bare W(110), reaction Mo(PhEt)2 → C16H19Mo* + H* (by C-H scission; Mo(PhEt)2 = bis(ethylbenzene)molybdenum) at a full inhibitor layer of aniline (bound by aniline → C6H6N* + ½ H2; 2.0 per nm²), 1.48 nm² cell by r²SCAN+rVV10 → d(C–H) of the reacting pair at the TS 1.44 Å, d(H–W) of the reacting pair at the TS 1.87 Å, d(C–W) of the reacting pair at the TS 2.32 Å
clean ruthenium (0001) surface, reaction Ru(dmpd)2 → C14H21Ru* + H* (by C-H scission; Ru(dmpd)2 = bis(2,4-dimethylpentadienyl)ruthenium) at a full inhibitor layer of aniline (bound by aniline → C6H6N* + ½ H2; 1.9 per nm²), surface cell area 1.57 nm² by r²SCAN+rVV10 → d(C–H) of the reacting pair at the TS 1.53 Å, d(H–Ru) of the reacting pair at the TS 1.67 Å, d(C–Ru) of the reacting pair at the TS 2.72 Å